[HSE06 on r2SCAN+rVV10 geometries] zinc blende AlN doped with 16.7% Nd on the cation sites, fully relaxed Al40Nd8N48 supercell, one special quasi-random structure (remark: this method missed its lab check; 4f levels left out): calculated band gap (counting any defect levels) = 3.8 eV
[HSE06 on r2SCAN+rVV10 geometries] wurtzite-type AlN with calcium substituted on 16.7% and silicon on 16.7% of the cation sites, (0001) layer biaxially strained by +2%, one Al32Ca8Si8N48 quasirandom cell, no configurational averaging (remark: this method missed its lab check): calculated band gap (counting any defect levels) = 3.5 eV
[HSE06 on r2SCAN+rVV10 geometries] tetragonal polymorph of ZrO2 (P42/nmc), unstrained: calculated band gap = 5.7 eV
[LDA] B-substituted GaN in the layered hexagonal phase, kept flat, with B at 4.17% cation-site occupancy, on a wurtzite-phase (0001) template at +1% epitaxial strain, single quasirandom Ga46B2N48 supercell (remark: the same calculation in HSE06 missed its lab check): calculated band gap (counting any defect levels) = 2.2 eV
[HSE06 on r2SCAN+rVV10 geometries] In-substituted GaN in the layered hexagonal phase, kept flat, with In at 50% cation-site occupancy, fully relaxed Ga24In24N48 supercell, one special quasi-random structure (remark: this method missed its lab check): calculated band gap (counting any defect levels) = 1.6 eV
[optB86b-vdW] antiparallel bilayer of GaSe in AbbA CbbC stacking, site order: bottom to top, uppercase = anion (remark: not checked against measurements): calculated band gap = 1.4 eV
[PBEsol] (Sc, Mo) co-doped anatase TiO2 (2 Sc_Ti + 1 Mo_Ti in 8 f.u.), minimum-energy configuration among those examined, no residual stress, sp. gr. Cm (remark: not checked against measurements): calculated band gap = 1.9 eV
[HSE06 on r2SCAN+rVV10 geometries] tetragonal P42/nmc Hf0.5Zr0.5O2 with Y substituting 6.25% of the cation sites and charge-compensating vacancies on 1.56% of the O sites, polar-phase (111) in-plane lattice, ε_∥ = -1%, this phase in its lowest-energy epitaxial orientation, single quasirandom Hf15Zr15Y2O63 supercell (remark: not checked against measurements): calculated band gap (counting any defect levels) = 5.8 eV